Computed values

BaRhGe3 [Fmm2]
functional: PBEsol
mean density of states in a window of roughly ±0.4 eV centred on E_F: 0.426 states/eV per atom

cubic platinum ditelluride (PtTe₂) [#205]
functional: r2SCAN
isotropic aggregate V_P: 3.686 km/s
shear sound speed (polycrystalline): 1.686 km/s
θ_D^el: 194.7 K

tetragonal AlNbHf₂ [#123], in the unit cell of Hf₂ZrAl
functional: WC
mean density of states in a window of roughly ±0.2 eV centred on E_F: 1.031 states/eV per atom
average v_F: 3.046 10⁵ m/s

orthorhombic CuV₃ [#65], in the unit cell of V₃Pd
functional: LDA
mean density of states in a window of roughly ±0.2 eV centred on E_F: 1.142 states/eV per atom
average v_F: 2.584 10⁵ m/s